{"formula": "TiCuB", "sg": "P-3m1", "case": "under biaxial strain of +3% in the (0001) plane", "xc": "r2SCAN", "volume [Å³ per atom]": 12}
{"formula": "TaNb2Mo2W6", "sg": "Cm", "case": "under biaxial strain of -3% in the (100) plane", "xc": "PBEsol", "density of states within about 0.4 eV of the Fermi level [states/eV per atom]": 0.444, "energy relative to the unstrained cell [meV/atom]": 46.15, "mean in-plane stress, positive in tension [GPa]": -15.99}
{"formula": "P2OS2", "sg": "C2/m", "xc": "r2SCAN+D4", "remark": "doubtful: it includes the strain energy of another functional's geometry", "formation energy [eV per atom]": -0.4}
{"formula": "TaWMo2Se8", "sg": "P-6m2", "xc": "rev-vdW-DF2", "volume [Å³ per atom]": 21}
{"formula": "MnFePtNi", "sg": "Pmmm", "case": "+0.75% biaxial strain in the (001) plane", "xc": "PBEsol", "lattice constant a [Å]": 3.666, "lattice constant b [Å]": 3.689, "lattice constant c [Å]": 3.651, "density [g/cm³]": 12.26, "mean distance to the nearest neighbour [Å]": 2.587, "shortest distance from Pt to its first shell of neighbours [Å]": 2.587}
{"formula": "ordered Cd0.25Mg0.5Zn0.25S", "sg": "P3m1", "case": "30% unlike-species pairs, P3m1 ordering", "xc": "SevenNet-l3i5 (machine-learned potential)", "energy relative to the P3m1 order with 20% unlike pairs [meV/atom]": 1.540}
{"formula": "TaTi3C2Al2", "sg": "Pmm2", "xc": "PET-OMat-S (machine-learned potential)", "lowest optical phonon at the zone centre (negative if imaginary) [cm⁻¹]": 74.96}
{"formula": "SrLaO4", "sg": "C2/m", "case": "C2/m order with 64% unlike pairs", "xc": "PBEsol", "density of states within about 0.4 eV of the Fermi level [states/eV per atom]": 0.894, "energy relative to the Cm order [meV/atom]": -5.724}
{"formula": "La4PdAg3", "sg": "Pmm2", "xc": "HSE06", "density of states within about 0.2 eV of the Fermi level [states/eV per atom]": 0.744}
{"formula": "SrMg5P4", "sg": "P-3m1", "case": "+0.75% shear strain between [11-20] and [0001]", "xc": "HSE06", "mean distance to the nearest neighbour [Å]": 2.636, "shortest distance from P to its first shell of neighbours [Å]": 2.551, "longest distance from P to its first shell of neighbours [Å]": 2.882}
{"formula": "C7H5ClO2", "sg": "P21", "xc": "MS-PBEl", "electron effective mass [electron masses]": 4.12}
{"formula": "Ta5Pt", "sg": "C2/m", "xc": "HSE06", "density of states within about 0.2 eV of the Fermi level [states/eV per atom]": 0.483}
{"formula": "CuAlS2 (copper aluminum disulfide)", "sg": "P42/m", "xc": "PET-MAD-S 1.6 (machine-learned potential)", "elastic constant C44 [GPa]": 3.74, "Poisson's ratio (Hill average)": 0.271, "longitudinal speed of sound in a polycrystal [km/s]": 2.959, "transverse speed of sound in a polycrystal [km/s]": 1.658, "elastic Debye temperature [K]": 191.6}
{"formula": "LiAg2PCl6", "sg": "R3", "case": "under biaxial strain of -3% in the (0001) plane", "xc": "rev-vdW-DF2", "volume [Å³ per atom]": 31}
{"formula": "W3VTe8", "sg": "P-6m2", "xc": "BEEF-vdW", "remark": "doubtful: it includes the strain energy of another functional's geometry", "formation energy [eV per atom]": -0.1}
{"formula": "Sc3C2Ge", "sg": "P63/mmc", "xc": "PBEsol", "calculated band gap [eV]": 0.0}
{"formula": "IrSn", "sg": "R-3m", "xc": "HSE06", "remark": "doubtful: it includes the strain energy of another functional's geometry", "energy relative to the Cmcm structure [meV/atom]": 323.5}
{"formula": "Cr3Sn", "sg": "Pm-3n", "xc": "HSE06", "density of states within about 0.2 eV of the Fermi level [states/eV per atom]": 0.576}
{"formula": "GaCoF6", "sg": "R-3", "case": "-1.5% strain applied along the [0001] axis", "xc": "v2-sregTM", "remark": "doubtful: the run may have ended in a false, metastable or unconverged electronic or spin state", "density of states within about 0.2 eV of the Fermi level [states/eV per atom]": 0.638}
{"formula": "Co4Pd", "sg": "I4/mmm", "xc": "MEAM (force field)", "lowest optical phonon at the zone centre (negative if imaginary) [cm⁻¹]": 113.9}
{"formula": "Ru3Ni3GeSi5", "sg": "P4mm", "xc": "HSEsol", "volume [Å³ per atom]": 12}
{"formula": "HfSnS3Te", "sg": "P3m1", "xc": "r2SCAN", "remark": "doubtful: it includes the strain energy of another functional's geometry", "formation energy [eV per atom]": -1.0}
{"formula": "Ti2CoPtSi2", "sg": "R3m", "xc": "HISS", "volume [Å³ per atom]": 15}
{"formula": "WPt2SSe5", "sg": "P3m1", "xc": "r2SCAN", "density of states within about 0.2 eV of the Fermi level [states/eV per atom]": 0.135}
{"formula": "W3CrO12", "sg": "Cm", "xc": "rev-vdW-DF2", "remark": "doubtful: the cell's symmetry or starting geometry may have kept it from a lower structure", "calculated band gap [eV]": 1.2}
{"formula": "face-centered cubic lithium", "xc": "HSE03", "density of states within about 0.2 eV of the Fermi level [states/eV per atom]": 0.443, "mean Fermi velocity [10⁵ m/s]": 9.015, "energy relative to the bcc structure [meV/atom]": -6.48}
{"formula": "CaPb2Te3", "sg": "Immm", "xc": "BLYP", "remark": "doubtful: it includes the strain energy of another functional's geometry", "formation energy [eV per atom]": -0.9}
{"formula": "ScPd2Sb", "sg": "Fm-3m", "xc": "r2SCAN", "volume [Å³ per atom]": 18}
{"formula": "ordered Sn0.25Ge0.375Si0.375", "sg": "Amm2", "xc": "PBEsol", "volume [Å³ per atom]": 24}
{"formula": "Y3TlC", "sg": "Pm-3m", "case": "same cell size and shape as Sc3TlC", "xc": "optB88-vdW", "calculated band gap [eV]": 0.0}
{"formula": "MgCd2Te3", "sg": "Cm", "case": "same cell size and shape as MgZn2Te3", "xc": "r2SCAN", "calculated smallest direct gap [eV]": 2.243}
{"formula": "CuAgHgSnTe4", "sg": "I-4", "xc": "r2SCAN", "volume [Å³ per atom]": 32}